First-principles data

BLYP gives InBr3 [#12] (remark: it relaxed far from the starting structure) a computed band gap of 2.44 eV.